Within optB88-vdW, monoclinic ordered Ba₀.₅Sr₀.₅GeSe₂ in #10 (constrained to the BaSrSn₂Se₄ lattice) is found to have an electron effective mass m* of 0.24 m_0.
monoclinic BaSr₂Mg₃O₆ in #5 was studied in r²SCAN+D3(BJ)-ATM+SOC, where its electron effective mass m* equals 0.43 m_0.
Within TM, rhombohedral RhBO₃ in #167 is found to have an electron effective mass m* of 1.67 m_0.
Within DFT-HSE06, orthorhombic CsTlPdSe₂ in #44 is found to have an electron effective mass m* of 0.66 m_0.
orthorhombic Al₅NPAs₃ in #44 (constrained to the Ga₅NPAs₃ lattice) was studied in TASK, where its electron effective mass m* equals 0.32 m_0.
KTaO2 in R3m was studied in DFT-r2SCAN, where its electron effective mass m* equals 0.75 m_0.
trigonal NaLi₂AcP₂ in #164 was studied in DFT-HSE06, where its electron effective mass m* equals 0.47 m_0.
Within DFT-r2SCAN, monoclinic SbGa₃Se₄Te₂ in #8 (uniaxially strained by -0.8% along [100]) is found to have an electron effective mass m* of 0.57 m_0.
Within DFT-r2SCAN, AlGeTaO6 in P42nm is found to have an electron effective mass m* of 0.75 m_0.
orthorhombic GeH₃Br in #36 was studied in HSEsol, where its electron effective mass m* equals 0.52 m_0.
Within DFT-PBEsol, monoclinic ordered Ge₃Sn₀.₅Si₁.₅C₃ in #6 (remark: doubtful: the gap is so narrow that the bands may be inverted) is found to have an electron effective mass m* of 0.71 m_0.
Within DFT-r2SCAN, tetragonal LiCdBN₂ in #119 is found to have an electron effective mass m* of 0.45 m_0.